Computed values

compound  symmetry  functional  mean force constant of Pt by PBEsol [N/m]
TmPtGa  Pnma  PBEsol, harmonic  124